## CAN-type AlPO4 at 350 K and 5 bar, 10% SF6 in N2, emptied to 0.02 bar
VASP (PBE-D3) results
share released: 23.5 %